{"compound": "rhombohedral Sr3Pt7Ga2", "space_group": "R-3m", "method": "r²SCAN", "optical reflectivity R at 450 nm [%]": 57, "optical reflectivity R at 550 nm [%]": 60, "optical reflectivity R at 633 nm [%]": 59, "optical reflectivity R at 650 nm [%]": 59}
{"compound": "orthorhombic Sc6AuAl5", "space_group": "Cmmm", "method": "r²SCAN", "nearest-neighbour bond length d(Sc–Al) [Å]": 2.91, "nearest-neighbour bond length d(Sc–Au) [Å]": 2.92}